Computed values

Crystal, Space group, System, Theory, Result
sodium lithium telluride (NaLiTe), "P6̄2m, No. 189", -, DFT-r2SCAN, formation energy per atom -1.15 eV/atom
intermetallic WMo₂Co₂, "I4mm, No. 107", -, PBEsol+DMFT, highest long-lived on-site d-electron moment in the paramagnetic (PM) phase 0.534 μ_B; largest equal-time local magnetic moment of any d shell 1.762 μ_B; quasiparticle mass enhancement factor m*/mb 1.638
gallium aluminum antimonide (GaAl₆Sb₇), "R3m, No. 160", "neutral Sb-site vacancy (V_Sb) (site 2 of 7), 42-atom simulation cell, with respect to the elemental phases", r²SCAN+rVV10, defect formation enthalpy ΔHf 3.82 eV
In₂Sb₄O₈BrCl, "I4/mmm, No. 139", -, DFT-PBEsol, 193 nm extinction coefficient 1.882; static refractive index n(0) averaged over directions 2.546